Simulation summary

low-density SiO2 glass, one Xe atom, at the TS, bottleneck of one cell, ring = 10 Si + 10 O, d(bottleneck center–nearest atom) = 2.04 Å in the unperturbed host, guest–host d_min = 2.93 Å for Xe···O by r2SCAN+rVV10 (remark: the glass is a bond-switching model) → Bader charge of Xe 0.05 e, largest displacement of an atom of the glass 1.74 Å, strain energy of the glass 1.04 eV, strain energy that stays once the gas is removed 0.31 eV
bare Ru(0001), Xe atom (bonded to Ru of the surface) of reacted XeF2 (split into Xe (on Ru) and 2 × F (on Ru)), coverage 0.99 per nm² by r2SCAN on r2SCAN+rVV10 geometries (remark: other products may be lower) → Bader charge of Xe (ground state) 0.10 e, Bader charge of Xe (with the core hole, counting its charge) 0.80 e, adsorbate's gain of Bader electrons with the core hole (which overstates the charge transfer) 0.36